First-principles data

## lithium niobite (LiNbO₂), (112̄0) facet, against: water
r²SCAN results
ionisation potential from a semi-local functional: 3.29 eV
semi-local DFT electron affinity (EA): 1.43 eV

## NaSbO2 (C2/c), (010) surface, against: water
r²SCAN results
ionisation potential from a semi-local functional: 4.66 eV
semi-local DFT electron affinity (EA): 2.84 eV